## Bi2O2(SeO4) in Ccce, point defect Mg_Bi, in equilibrium with the phases into which the crystal would decompose
r2SCAN with HSE06 band edges results
defect formation energy ΔHD,q (q = +2, EF = EV): 0.24 eV
defect formation energy ΔHD,q (q = -1, EF = EV): 3.05 eV

## BaTi2O5 in Pnma, point defect V_Ti^{0}, site 4c at 0.27 0.25 0.9, Ti-rich
r2SCAN results
unrelaxed formation energy E_f: 17.13 eV
change in total magnetization: 2 Bohr magnetons

## AuAlTe2 in Ibam, point defect V_Al
HSE06 results
remark: further charges may be stable
(+1/0) thermodynamic transition level above the valence band edge: 0.12 eV
(+1/0) thermodynamic transition level below the conduction band edge: 1.29 eV
(0/-1) thermodynamic transition level above the valence band edge: 0.38 eV
(0/-1) thermodynamic transition level below the conduction band edge: 1.02 eV
(-1/-3) thermodynamic transition level above the valence band edge: 1.35 eV
(-1/-3) thermodynamic transition level below the conduction band edge: 0.06 eV

## (111)-oriented L12 YPt3 surface, YPt3 termination above YPt3
r2SCAN results
γ_surf: 1.71 J m⁻²

## Zn2Sn2AsP3 in C2, point defect Sn_Zn, in the growth that favours it most
r2SCAN with HSE06 band edges results
defect formation energy with EF halfway between the VBM and CBM: 0.87 eV

## (001)-oriented BaMg2Pt surface in Cmcm, Mg termination above BaPt
r2SCAN results
outward relaxation of surface Mg atoms relative to the slab center: -0.11 angstrom

## (101)-oriented LaMnIrGe2 surface in I-4m2, Mn termination above Ge and, on the other side, La termination above Ir
r2SCAN results
mean specific surface energy: 1.35 J m⁻²
average of the principal surface stresses (mean of both faces, tension positive): 0.9 N/m

## BaMgTe2 in Pnma, point defect Li_Mg
r2SCAN+rVV10 with HSE06 band edges results
remark: further charges may be stable
no. of unpaired electrons for defect charge 0: 1
no. of unpaired electrons for defect charge -1: 0.00

## Mn6Ni16P7 in Fm-3m, (Mn_Ni + Ni_Mn) defect complex, charge: 0
r2SCAN results
swap energy ΔE_swap for two nearby atoms: 1.07 eV

## CaBi4O9 in P2/c
r2SCAN results
closest Bi–O contact distance: 2.01 angstrom
closest Ca–O contact distance: 2.34 angstrom

## Ag2GeO3 in P212121, point defect V_Ge
r2SCAN with HSE06 band edges results
no. of unpaired electrons for defect charge +1: 1
no. of unpaired electrons for defect charge 0: 0.00
no. of unpaired electrons for defect charge -1: 1

## orthorhombic Y2TiO5 in Pnma, point defect F_O, site 4c at 0.49 0.25 0.11
r2SCAN with HSE06 band edges results
remark: further charges may be stable
no. of unpaired electrons for defect charge +1: 0.00
no. of unpaired electrons for defect charge 0: 1